Calculated properties

aqueous [Co(C5H10NO2S)(H2O)3]⁺ ion, octahedral, quartet, ligand bound by 1 amine N, 1 carboxyl O and 1 thioether S; ligand, in any protonation state: L-methioninate | B3LYP-D4/C-PCM with 12 explicit outer waters | average distance from cobalt to the coordinated carboxyl oxygen: 2.114 Å | mean Co–N_amine distance: 2.137 Å | mean bond length from Co to the ligand's thioether S: 2.553 Å | average Co–O distance to the coordinated water molecules: 2.130 Å | number of solute–outer water hydrogen bonds with the solute as donor: 6 | number of hydrogen bonds accepted from outer-sphere water molecules: 5
aqueous [Co(C5H8NO2)(H2O)4]⁺ ion, octahedral, quartet, ligand bound by 1 amine N and 1 carboxyl O; ligand, in any protonation state: L-prolinate | B3LYP-D4/C-PCM with 12 explicit outer waters | average distance from cobalt to the coordinated carboxyl oxygen: 2.076 Å | mean Co–N_amine distance: 2.139 Å | average Co–O distance to the coordinated water molecules: 2.160 Å | number of solute–outer water hydrogen bonds with the solute as donor: 8 | number of hydrogen bonds accepted from outer-sphere water molecules: 6
[Co(C2H3O2)(H2O)5]²⁺ dissolved in water, octahedral, singlet, ligand bound by 1 carboxyl O; ligand, in any protonation state: acetate | B3LYP-D4/C-PCM with 12 explicit outer waters | average distance from cobalt to the coordinated carboxyl oxygen: 1.899 Å | average Co–O distance to the coordinated water molecules: 1.926 Å | number of solute–outer water hydrogen bonds with the solute as donor: 9 | number of hydrogen bonds accepted from outer-sphere water molecules: 2
[Co(C2H4NO2)2(H2O)2] species in an aqueous medium, octahedral, quartet, ligand bound by 2 amine N and 2 carboxyl O; ligand, in any protonation state: glycinate | B3LYP-D4/C-PCM with 12 explicit outer waters | average distance from cobalt to the coordinated carboxyl oxygen: 2.109 Å | mean Co–N_amine distance: 2.151 Å | average Co–O distance to the coordinated water molecules: 2.161 Å | number of solute–outer water hydrogen bonds with the solute as donor: 5 | number of hydrogen bonds accepted from outer-sphere water molecules: 6
[Co(C6H5O7)(H2O)3]− in water, octahedral, quartet, ligand bound by 1 alcohol OH and 2 carboxyl O, protonated at coordinated alcohol O; ligand, in any protonation state: citrate | B3LYP-D4/C-PCM with 12 explicit outer waters | average distance from cobalt to the coordinated carboxyl oxygen: 2.101 Å | mean bond length from Co to the ligand's alcohol OH: 2.127 Å | average Co–O distance to the coordinated water molecules: 2.139 Å | number of solute–outer water hydrogen bonds with the solute as donor: 6 | number of hydrogen bonds accepted from outer-sphere water molecules: 9
[Co(C2O4)(H2O)4] species in an aqueous medium, octahedral, quartet, ligand bound by 2 carboxyl O; ligand, in any protonation state: oxalate | B3LYP-D4/C-PCM with 12 explicit outer waters | average distance from cobalt to the coordinated carboxyl oxygen: 2.093 Å | average Co–O distance to the coordinated water molecules: 2.149 Å | number of solute–outer water hydrogen bonds with the solute as donor: 8 | number of hydrogen bonds accepted from outer-sphere water molecules: 6